{"formula": "ZrO2-HfO2 glass (molar ratio 94:6)", "xc": "r²SCAN+rVV10", "remark": "a learned potential made the glass", "glass-limit thermal conductivity at 300 K from Cahill's formula [W/m·K]": 1.1, "high-temperature amorphous limit of thermal conductivity (Cahill–Pohl) [W/m·K]": 1.2, "longitudinal acoustic velocity [km s⁻¹]": 5.84, "transverse acoustic velocity [km s⁻¹]": 3.01}
{"formula": "ZrO2–Ta2O5–GeO2–TeO2 glass (42.4 mol% ZrO2, 17.6 mol% Ta2O5, 25.9 mol% GeO2, 14.1 mol% TeO2)", "xc": "r²SCAN+rVV10", "remark": "a learned potential made the glass", "glass-limit thermal conductivity at 300 K from Cahill's formula [W/m·K]": 0.84, "high-temperature amorphous limit of thermal conductivity (Cahill–Pohl) [W/m·K]": 0.91, "longitudinal acoustic velocity [km s⁻¹]": 4.48, "transverse acoustic velocity [km s⁻¹]": 2.47}
{"formula": "TiO2–WO3–ZrO2 glass (85 mol% TiO2, 8 mol% WO3, 7 mol% ZrO2)", "xc": "r²SCAN+rVV10", "remark": "a learned potential made the glass", "glass-limit thermal conductivity at 300 K from Cahill's formula [W/m·K]": 1.1, "high-temperature amorphous limit of thermal conductivity (Cahill–Pohl) [W/m·K]": 1.3, "longitudinal acoustic velocity [km s⁻¹]": 5.95, "transverse acoustic velocity [km s⁻¹]": 3.13}
{"formula": "SiO2–P2O5–Y2O3 glass (83 mol% SiO2, 10.5 mol% P2O5, 6.4 mol% Y2O3)", "xc": "r²SCAN+rVV10", "remark": "a learned potential made the glass", "glass-limit thermal conductivity at 300 K from Cahill's formula [W/m·K]": 0.96, "high-temperature amorphous limit of thermal conductivity (Cahill–Pohl) [W/m·K]": 1.1, "longitudinal acoustic velocity [km s⁻¹]": 5.25, "transverse acoustic velocity [km s⁻¹]": 3.08}
{"formula": "Ga6Ge14As18Se62 glass (at.%)", "xc": "r²SCAN+rVV10", "remark": "a learned potential made the glass; its conductivities tend to be high", "glass-limit thermal conductivity at 300 K from Cahill's formula [W/m·K]": 0.28, "high-temperature amorphous limit of thermal conductivity (Cahill–Pohl) [W/m·K]": 0.28, "longitudinal acoustic velocity [km s⁻¹]": 2.29, "transverse acoustic velocity [km s⁻¹]": 1.25}
{"formula": "Ge26Se57S17 glass (at.%)", "xc": "r²SCAN+rVV10", "remark": "a learned potential made the glass; its conductivities tend to be high", "glass-limit thermal conductivity at 300 K from Cahill's formula [W/m·K]": 0.26, "high-temperature amorphous limit of thermal conductivity (Cahill–Pohl) [W/m·K]": 0.26, "longitudinal acoustic velocity [km s⁻¹]": 2.18, "transverse acoustic velocity [km s⁻¹]": 1.19}
{"formula": "amorphous La51Ti49 oxide", "xc": "r²SCAN+rVV10", "remark": "a learned potential made the glass", "glass-limit thermal conductivity at 300 K from Cahill's formula [W/m·K]": 0.88, "high-temperature amorphous limit of thermal conductivity (Cahill–Pohl) [W/m·K]": 0.99, "longitudinal acoustic velocity [km s⁻¹]": 5.15, "transverse acoustic velocity [km s⁻¹]": 2.58}
{"formula": "amorphous Al62Si30Ba8 oxynitride with 34% N", "xc": "r²SCAN+rVV10", "remark": "a learned potential made the glass", "glass-limit thermal conductivity at 300 K from Cahill's formula [W/m·K]": 1.3, "high-temperature amorphous limit of thermal conductivity (Cahill–Pohl) [W/m·K]": 1.6, "longitudinal acoustic velocity [km s⁻¹]": 7.22, "transverse acoustic velocity [km s⁻¹]": 4.12}
{"formula": "Y2O3–HfO2 glass (37 mol% Y2O3, 63 mol% HfO2)", "xc": "r²SCAN+rVV10", "remark": "a learned potential made the glass", "glass-limit thermal conductivity at 300 K from Cahill's formula [W/m·K]": 0.91, "high-temperature amorphous limit of thermal conductivity (Cahill–Pohl) [W/m·K]": 1.0, "longitudinal acoustic velocity [km s⁻¹]": 5.02, "transverse acoustic velocity [km s⁻¹]": 2.64}
{"formula": "Al0.89Si0.11O0.62N0.62 glass", "xc": "r²SCAN+rVV10", "remark": "a learned potential made the glass", "glass-limit thermal conductivity at 300 K from Cahill's formula [W/m·K]": 1.5, "high-temperature amorphous limit of thermal conductivity (Cahill–Pohl) [W/m·K]": 2.2, "longitudinal acoustic velocity [km s⁻¹]": 9.08, "transverse acoustic velocity [km s⁻¹]": 5.20}
{"formula": "As33Sb26Se41 glass (at.%)", "xc": "r²SCAN+rVV10", "remark": "a learned potential made the glass; its conductivities tend to be high", "glass-limit thermal conductivity at 300 K from Cahill's formula [W/m·K]": 0.27, "high-temperature amorphous limit of thermal conductivity (Cahill–Pohl) [W/m·K]": 0.28, "longitudinal acoustic velocity [km s⁻¹]": 2.31, "transverse acoustic velocity [km s⁻¹]": 1.22}
{"formula": "amorphous Si57C37H6 at 2.329 g/cm³", "xc": "r²SCAN+rVV10", "remark": "a learned potential made the glass", "glass-limit thermal conductivity at 300 K from Cahill's formula [W/m·K]": 1.4, "high-temperature amorphous limit of thermal conductivity (Cahill–Pohl) [W/m·K]": 1.8, "longitudinal acoustic velocity [km s⁻¹]": 8.53, "transverse acoustic velocity [km s⁻¹]": 5.47}
{"formula": "Ta2O5–Nb2O5–La2O3 glass (62 mol% Ta2O5, 24 mol% Nb2O5, 14 mol% La2O3)", "xc": "r²SCAN+rVV10", "remark": "a learned potential made the glass", "glass-limit thermal conductivity at 300 K from Cahill's formula [W/m·K]": 0.75, "high-temperature amorphous limit of thermal conductivity (Cahill–Pohl) [W/m·K]": 0.81, "longitudinal acoustic velocity [km s⁻¹]": 4.11, "transverse acoustic velocity [km s⁻¹]": 2.20}
{"formula": "amorphous Sn50In30Ge20 oxide", "xc": "r²SCAN+rVV10", "remark": "a learned potential made the glass", "glass-limit thermal conductivity at 300 K from Cahill's formula [W/m·K]": 0.92, "high-temperature amorphous limit of thermal conductivity (Cahill–Pohl) [W/m·K]": 1.0, "longitudinal acoustic velocity [km s⁻¹]": 4.97, "transverse acoustic velocity [km s⁻¹]": 2.57}
{"formula": "amorphous In40Ga32Zn28 oxide", "xc": "r²SCAN+rVV10", "remark": "a learned potential made the glass", "glass-limit thermal conductivity at 300 K from Cahill's formula [W/m·K]": 0.94, "high-temperature amorphous limit of thermal conductivity (Cahill–Pohl) [W/m·K]": 1.1, "longitudinal acoustic velocity [km s⁻¹]": 5.06, "transverse acoustic velocity [km s⁻¹]": 2.56}
{"formula": "La2O3–TeO2 glass (29 mol% La2O3, 71 mol% TeO2)", "xc": "r²SCAN+rVV10", "remark": "a learned potential made the glass", "glass-limit thermal conductivity at 300 K from Cahill's formula [W/m·K]": 0.57, "high-temperature amorphous limit of thermal conductivity (Cahill–Pohl) [W/m·K]": 0.59, "longitudinal acoustic velocity [km s⁻¹]": 3.37, "transverse acoustic velocity [km s⁻¹]": 1.84}
{"formula": "ZrO2–Sc2O3–SrO glass (69.1 mol% ZrO2, 21.2 mol% Sc2O3, 9.7 mol% SrO)", "xc": "r²SCAN+rVV10", "remark": "a learned potential made the glass", "glass-limit thermal conductivity at 300 K from Cahill's formula [W/m·K]": 1.1, "high-temperature amorphous limit of thermal conductivity (Cahill–Pohl) [W/m·K]": 1.3, "longitudinal acoustic velocity [km s⁻¹]": 6.06, "transverse acoustic velocity [km s⁻¹]": 3.18}
{"formula": "H30N13Si57 glass (2.088 g/cm3)", "xc": "r²SCAN+rVV10", "remark": "a learned potential made the glass", "glass-limit thermal conductivity at 300 K from Cahill's formula [W/m·K]": 1.1, "high-temperature amorphous limit of thermal conductivity (Cahill–Pohl) [W/m·K]": 1.4, "longitudinal acoustic velocity [km s⁻¹]": 6.78, "transverse acoustic velocity [km s⁻¹]": 3.89}
{"formula": "amorphous Al56Si44 oxynitride with 50% N", "xc": "r²SCAN+rVV10", "remark": "a learned potential made the glass", "glass-limit thermal conductivity at 300 K from Cahill's formula [W/m·K]": 1.5, "high-temperature amorphous limit of thermal conductivity (Cahill–Pohl) [W/m·K]": 2.1, "longitudinal acoustic velocity [km s⁻¹]": 8.87, "transverse acoustic velocity [km s⁻¹]": 4.95}
{"formula": "amorphous Ge38In10Se52", "xc": "r²SCAN+rVV10", "remark": "a learned potential made the glass; its conductivities tend to be high", "glass-limit thermal conductivity at 300 K from Cahill's formula [W/m·K]": 0.37, "high-temperature amorphous limit of thermal conductivity (Cahill–Pohl) [W/m·K]": 0.38, "longitudinal acoustic velocity [km s⁻¹]": 2.89, "transverse acoustic velocity [km s⁻¹]": 1.60}
{"formula": "Al2O3–SiO2–CaO glass (34.2 mol% Al2O3, 38.9 mol% SiO2, 26.8 mol% CaO)", "xc": "r²SCAN+rVV10", "remark": "a learned potential made the glass", "glass-limit thermal conductivity at 300 K from Cahill's formula [W/m·K]": 1.2, "high-temperature amorphous limit of thermal conductivity (Cahill–Pohl) [W/m·K]": 1.4, "longitudinal acoustic velocity [km s⁻¹]": 6.53, "transverse acoustic velocity [km s⁻¹]": 3.58}
{"formula": "Ta2O5–HfO2 glass (83.5 mol% Ta2O5, 16.5 mol% HfO2)", "xc": "r²SCAN+rVV10", "remark": "a learned potential made the glass", "glass-limit thermal conductivity at 300 K from Cahill's formula [W/m·K]": 0.77, "high-temperature amorphous limit of thermal conductivity (Cahill–Pohl) [W/m·K]": 0.83, "longitudinal acoustic velocity [km s⁻¹]": 4.08, "transverse acoustic velocity [km s⁻¹]": 2.27}
{"formula": "HfO2–Al2O3–SiO2 glass (61.3 mol% HfO2, 15.6 mol% Al2O3, 23.1 mol% SiO2)", "xc": "r²SCAN+rVV10", "remark": "a learned potential made the glass", "glass-limit thermal conductivity at 300 K from Cahill's formula [W/m·K]": 0.97, "high-temperature amorphous limit of thermal conductivity (Cahill–Pohl) [W/m·K]": 1.1, "longitudinal acoustic velocity [km s⁻¹]": 5.01, "transverse acoustic velocity [km s⁻¹]": 2.68}
{"formula": "SnO2-ZnO-In2O3 glass (molar ratio 45.5:40.9:13.6)", "xc": "r²SCAN+rVV10", "remark": "a learned potential made the glass", "glass-limit thermal conductivity at 300 K from Cahill's formula [W/m·K]": 0.93, "high-temperature amorphous limit of thermal conductivity (Cahill–Pohl) [W/m·K]": 1.0, "longitudinal acoustic velocity [km s⁻¹]": 4.96, "transverse acoustic velocity [km s⁻¹]": 2.59}
{"formula": "Ge22Te78 glass (at.%)", "xc": "r²SCAN+rVV10", "remark": "a learned potential made the glass; its conductivities tend to be high", "glass-limit thermal conductivity at 300 K from Cahill's formula [W/m·K]": 0.23, "high-temperature amorphous limit of thermal conductivity (Cahill–Pohl) [W/m·K]": 0.23, "longitudinal acoustic velocity [km s⁻¹]": 2.16, "transverse acoustic velocity [km s⁻¹]": 1.17}
{"formula": "B28C72 glass (at.%, 2.901 g/cm3)", "xc": "r²SCAN+rVV10", "remark": "a learned potential made the glass", "glass-limit thermal conductivity at 300 K from Cahill's formula [W/m·K]": 1.9, "high-temperature amorphous limit of thermal conductivity (Cahill–Pohl) [W/m·K]": 4.9, "longitudinal acoustic velocity [km s⁻¹]": 14.2, "transverse acoustic velocity [km s⁻¹]": 8.53}
{"formula": "Al2O3–Y2O3–HfO2 glass (53 mol% Al2O3, 17.9 mol% Y2O3, 29.1 mol% HfO2)", "xc": "r²SCAN+rVV10", "remark": "a learned potential made the glass", "glass-limit thermal conductivity at 300 K from Cahill's formula [W/m·K]": 1.2, "high-temperature amorphous limit of thermal conductivity (Cahill–Pohl) [W/m·K]": 1.4, "longitudinal acoustic velocity [km s⁻¹]": 6.25, "transverse acoustic velocity [km s⁻¹]": 3.30}
{"formula": "Zr0.47Al0.31Hf0.11Y0.11O0.8N0.66 glass", "xc": "r²SCAN+rVV10", "remark": "a learned potential made the glass", "glass-limit thermal conductivity at 300 K from Cahill's formula [W/m·K]": 1.1, "high-temperature amorphous limit of thermal conductivity (Cahill–Pohl) [W/m·K]": 1.3, "longitudinal acoustic velocity [km s⁻¹]": 6.31, "transverse acoustic velocity [km s⁻¹]": 3.36}
{"formula": "Sb57S43 glass (at.%)", "xc": "r²SCAN+rVV10", "remark": "a learned potential made the glass; its conductivities tend to be high", "glass-limit thermal conductivity at 300 K from Cahill's formula [W/m·K]": 0.31, "high-temperature amorphous limit of thermal conductivity (Cahill–Pohl) [W/m·K]": 0.32, "longitudinal acoustic velocity [km s⁻¹]": 2.56, "transverse acoustic velocity [km s⁻¹]": 1.40}
{"formula": "ZrO2–Ta2O5–La2O3 glass (91.9 mol% ZrO2, 4.9 mol% Ta2O5, 3.2 mol% La2O3)", "xc": "r²SCAN+rVV10", "remark": "a learned potential made the glass", "glass-limit thermal conductivity at 300 K from Cahill's formula [W/m·K]": 1.0, "high-temperature amorphous limit of thermal conductivity (Cahill–Pohl) [W/m·K]": 1.2, "longitudinal acoustic velocity [km s⁻¹]": 5.66, "transverse acoustic velocity [km s⁻¹]": 2.88}
{"formula": "La0.62Hf0.38O1.45N0.16 glass", "xc": "r²SCAN+rVV10", "remark": "a learned potential made the glass", "glass-limit thermal conductivity at 300 K from Cahill's formula [W/m·K]": 0.72, "high-temperature amorphous limit of thermal conductivity (Cahill–Pohl) [W/m·K]": 0.77, "longitudinal acoustic velocity [km s⁻¹]": 4.27, "transverse acoustic velocity [km s⁻¹]": 2.19}
{"formula": "As49Sb16Se13S22 glass (at.%)", "xc": "r²SCAN+rVV10", "remark": "a learned potential made the glass; its conductivities tend to be high", "glass-limit thermal conductivity at 300 K from Cahill's formula [W/m·K]": 0.32, "high-temperature amorphous limit of thermal conductivity (Cahill–Pohl) [W/m·K]": 0.32, "longitudinal acoustic velocity [km s⁻¹]": 2.51, "transverse acoustic velocity [km s⁻¹]": 1.36}